potassium selenide (Pnma) by r2SCAN+rVV10 -> formation energy -1.29 eV per atom; vs experimental value: K2Se (cubic, Fm-3m): formation enthalpy -375 kJ/mol
CdAg2ZrSc2 (P4/mmm) by r2SCAN -> formation energy -0.19 eV per atom
Be2MgP2 (P-3m1), (0001) surface plane by r2SCAN -> surface energy 0.58 J/m²
GaSi3C3N (Pm), sulfur in an interstitial position by r2SCAN -> volume that one added S atom takes up 18.7 Å³, change of the cell's net moment with one S atom added 0.00 μB
Ti6ON2 (P-31m) by r2SCAN -> magnetic moment 0.00 μB per atom
Mn3Ba4O10 (Cmce) by r2SCAN -> volume 14.0 Å³ per atom
MgSiSb2 (I-42d) by r2SCAN -> volume 30.1 Å³ per atom
InHg2AgSe4 (Cm) by r2SCAN+rVV10 -> volume 28.2 Å³ per atom